Calculations on gaseous MnBr with r²SCAN-D4//PBE0-D3(BJ) yield an energy of the broken-symmetry quintet relative to the septet of 77.7 kJ/mol.